Simulation summary

crystal & space group & theory & static dielectric constant & experiment \\
\hline
Ba2TiSi2O8 & P4bm & r2SCAN & 13.6 & static permittivity = 11 (fresnoite, tetragonal, single crystal, along c, constant stress) \\